Calculated properties

| crystal | space group | system | theory | remark | result |
|---|---|---|---|---|---|
| CdSiAsP | I212121 | As vacancy | r2SCAN with HSE06 band edges | further charges may be stable | unpaired electron count at charge +3 0.00; unpaired electron count at charge +1 0.00; unpaired electron count at charge 0 1; unpaired electron count at charge -1 0.00 |
| O6Sb2W | P-1, #2 | antimony-on-tungsten antisite defect, site 2i at 0.27 0.77 -0.0 | r2SCAN with HSE06 band edges | further charges may be stable | unpaired electron count at charge 0 1; unpaired electron count at charge -1 0.00 |
| ordered Mg0.5Zn0.5Se | P3m1, #156 | vacant zinc site | r2SCAN+rVV10 with HSE06 band edges | - | unpaired electron count at charge +2 0.00; unpaired electron count at charge -1 1; unpaired electron count at charge -2 0.00 |
| HfO2 | Pca21 | interstitial Mn | r2SCAN with HSE06 band edges | further charges may be stable | unpaired electron count at charge +4 3; unpaired electron count at charge +3 2; unpaired electron count at charge +2 1; unpaired electron count at charge -1 0.00; unpaired electron count at charge -2 1; unpaired electron count at charge -3 0.00 |
| AsCa4OP | I4mm, #107 | vacant phosphorus site | r2SCAN with HSE06 band edges | further charges may be stable | unpaired electron count at charge +3 0.00; unpaired electron count at charge +2 1; unpaired electron count at charge +1 0.00 |
| O9Sr3W2 | C2/c, #15 | vacant oxygen site, site 8f at 0.16 0.01 0.41 | r2SCAN with HSE06 band edges | further charges may be stable | unpaired electron count at charge +2 0.00; unpaired electron count at charge +1 1; unpaired electron count at charge 0 0.00 |
| Sr2InNbO6 | P21/c | N on O's site, site 4e at 0.19 0.21 0.46 | r2SCAN with HSE06 band edges | further charges may be stable | unpaired electron count at charge +3 0.00; unpaired electron count at charge +2 1; unpaired electron count at charge 0 1; unpaired electron count at charge -1 0.00 |
| CsNO2 | P3121 | interstitial Li | r2SCAN with HSE06 band edges | - | unpaired electron count at charge +1 0.00; unpaired electron count at charge 0 1 |
| CdMg2S2Se | Cmc2_1, #36 | indium replacing cadmium | r2SCAN+rVV10 with HSE06 band edges | further charges may be stable | unpaired electron count at charge +1 0.00; unpaired electron count at charge 0 1 |
| chalcopyrite BeSiAs2 | I-42d | Si on Be's site | r2SCAN with HSE06 band edges | further charges may be stable | unpaired electron count at charge +2 0.00; unpaired electron count at charge +1 1; unpaired electron count at charge 0 0.00 |
| silver orthosilicate | P4_2/n, #86 | vacant silver site | r2SCAN with HSE06 band edges | further charges may be stable | unpaired electron count at charge 0 1; unpaired electron count at charge -1 0.00 |
| ScAsS3 | Pnma | As on S's site, site 4c at 0.3 0.25 0.21 | r2SCAN+rVV10 with HSE06 band edges | - | unpaired electron count at charge +1 0.00; unpaired electron count at charge 0 1; unpaired electron count at charge -1 0.00 |